Calculated properties

MgBr<sub>2</sub> (space group #166) by PET-MAD-S 1.6+D3(BJ) (machine-learned potential) => volume 26.5 Å³ per atom